## CH3C(CH2)NH2 adsorbed on Al-terminated NiAl(100)
r2SCAN+rVV10//rev-vdW-DF2 results
remark: the same calculation in rev-vdW-DF2 missed its lab check
adsorption energy (negative if bound): -2.78 eV
formation energy (against CH4(g), NH3(g) and H2(g)): 0.86 eV

## (CH3)3CN-precovered Mo(110) (2.9 (CH3)3CN per nm²) with adsorbed CH3CH2OH, 1.75 nm² cell
r2SCAN+rVV10//rev-vdW-DF2 results
remark: the same calculation in rev-vdW-DF2 missed its lab check on clean surfaces
adsorption energy (negative if bound): -0.76 eV

## CF3CHO on I-precovered Ir(111) (2.9 I/nm²), 1.03 nm² cell
rev-vdW-DF2 results
remark: this method missed its lab check on clean surfaces
adsorption energy (negative if bound): -1.18 eV
change in adsorption energy from the clean surface (positive if weaker): -0.05 eV

## InMe3 adsorbed on hydroxylated α-Al2O3(1-102), with 4.1 terminal OH and 4.1 bridging OH per nm², coverage 0.82 per nm², intact
HSE06-D3//r2SCAN+rVV10 results
remark: not checked against measurements
adsorption energy (negative if bound): -1.40 eV

## Ru(PhEt)(chd) adsorbed on Ru(10-15) precovered with 5.9 O per nm², 1.69 nm² cell, PhEt: ethylbenzene, chd: 1,3-cyclohexadiene
optB88-vdW//rev-vdW-DF2 results
remark: the same calculation in rev-vdW-DF2 missed its lab check on clean surfaces; a bond is so stretched that an adsorbate may be little more than its pieces; the layer rearranges into a higher form than its reference, and a lower one may exist; the search may have missed a lower arrangement of the layer
adsorption energy (negative if bound): -3.34 eV

## CH2CHCH2-precovered Rh(111) (3.0 CH2CHCH2 per nm²) with adsorbed CH3CH2I, 1.01 nm² cell
r2SCAN+rVV10//rev-vdW-DF2 results
remark: the same calculation in rev-vdW-DF2 missed its lab check on clean surfaces; the slab's lower magnetic state isn't used
adsorption energy (negative if bound): -1.18 eV
change in adsorption energy from the clean surface (positive if weaker): 0.39 eV